Computed values

Formula & Space group & Case & Theory & Remark & Equilibrium activation energy of diffusion as an interstitial, from its most stable site (Mo-rich) [eV] & Equilibrium activation energy of diffusion as an interstitial, from its most stable site (C-rich) [eV] \\
\hline
dimolybdenum carbide & Pbcn, No. 60 & dissolved Mn, element-rich limits at μ_i = μ_i(pure element) or where a vacancy formation energy reaches zero, other compounds neglected & DFT (r2SCAN) & not checked against measurements; this route is in doubt & 4.75 & 5.01 \\